Calculated properties

Formula & System & Theory & Remark & Result \\
\hline
H-covered Si(001)-2×1, strained by +1.5% in its plane & reaction PH3(g) + H* → PH2* + H2(g) (exchange with a surface group; the two bonds swap partners) at a surface Si atom, 2.44 nm² cell & ωB97M-V//r²SCAN+rVV10 with a CCSD(T) cluster correction & not checked against measurements & surface reaction barrier from the adsorbed reactant, E_act 2.59 eV; TS energy vs. separated reactants 2.29 eV; energy barrier of the reverse surface reaction, from adsorbed products 2.57 eV; overall kinetic barrier for reaction and desorption (largest cumulative climb between any state and a later one) 2.59 eV \\
methylated amorphous SiO2 (a model of SiOCH), with 2.8 Si-CH3 and 1.4 OH per nm² & reaction imidazole → N2C3H3* + H* (by N-H scission, opening one of the surface's Si-O bonds), 1.45 nm² cell & rev-vdW-DF2//r²SCAN+rVV10 & r2SCAN+rVV10 missed its lab check on barriers; a lower path may exist; one patch of a glass that a learned potential made; the slab may have a lower form & E_TS − E_IS, with the adsorbed state as initial state (IS) 2.53 eV; apparent activation energy relative to the separated reactants 1.49 eV \\
amorphous Si3N4 with 4.3×10¹⁴ cm⁻² NH2 and 4.3×10¹⁴ cm⁻² NH & reaction ZrCl4 → ZrCl3* + Cl*, in-plane cell area 1.16 nm² & HSE06-D3(BJ)//r²SCAN+rVV10 & r2SCAN+rVV10 missed its lab check on barriers; its edge-sharing tetrahedra may be unusually reactive; one patch of a glass that a learned potential made; the slab has a lower form & E_TS − E_IS, with the adsorbed state as initial state (IS) 1.33 eV; apparent activation energy relative to the separated reactants -1.02 eV \\
TiN(100) (clean surface) & reaction butanal → C4H7O* + H* (by C-H scission, on the surface's metal atoms), in-plane cell area 1.16 nm² & r²SCAN+rVV10 & this method missed its lab check on barriers & E_TS − E_IS, with the adsorbed state as initial state (IS) 1.14 eV; apparent activation energy relative to the separated reactants -0.45 eV \\
otherwise H-covered Si(001)-2×1 & reaction B2H6(g) → BH3* + BH3(g) (dissociative adsorption; one BH3 stays on the Si atom) at the two atoms of one dimer (bare Si and bare Ge), 2.36 nm² cell & RPBE//r²SCAN+rVV10 & r2SCAN+rVV10 missed its lab check on barriers; a lower path may exist; no saddle was found & surface reaction barrier from the adsorbed reactant, E_act 0.94 eV; overall kinetic barrier for reaction and desorption (largest cumulative climb between any state and a later one) 1.09 eV \\